DFT results

According to MACE-MPA-0 (machine-learned potential), tetragonal La4In2O (lanthanum indium oxide) (I4/mmm, #139) (remark: without LO-TO splitting) has a highest phonon wavenumber at q = 0 (without LO–TO splitting) of 254 cm^-1.

According to DFT-r2SCAN, tetragonal UAsTe (P4/nmm, #129) (+4.5% equibiaxial strain in (001)) (remark: doubtful; without LO-TO splitting) has a highest phonon wavenumber at q = 0 (without LO–TO splitting) of 168 cm^-1.

At the DFT-PBEsol level, Ba2Cu2CoO2Se2 (I4/mmm) (remark: without LO-TO splitting) shows a highest phonon wavenumber at q = 0 (without LO–TO splitting) of 445 cm^-1.

At the PET-OMAD-S (machine-learned potential) level, tetragonal BeHgPbSe4 (beryllium mercury lead selenide) (I-4, #82) (remark: without LO-TO splitting) shows a highest phonon wavenumber at q = 0 (without LO–TO splitting) of 493 cm^-1.

At the DFT-PBEsol level, Mg8Al (I4/mmm) (remark: without LO-TO splitting) shows a highest phonon wavenumber at q = 0 (without LO–TO splitting) of 242 cm^-1.

At the DFT-PBEsol level, tetragonal In2CrO6 (indium chromium oxide) (I-42m, #121) (remark: without LO-TO splitting) shows a highest phonon wavenumber at q = 0 (without LO–TO splitting) of 974 cm^-1.

According to DFT-PBEsol, tetragonal Sr2PdH4 (strontium palladium hydride) (I4/mmm, #139) (remark: without LO-TO splitting) has a highest phonon wavenumber at q = 0 (without LO–TO splitting) of 1758 cm^-1.

According to DFT-HSE06, tetragonal Mg4LaGa3 intermetallic (P4/mmm, #123) (remark: without LO-TO splitting) has a highest phonon wavenumber at q = 0 (without LO–TO splitting) of 272 cm^-1.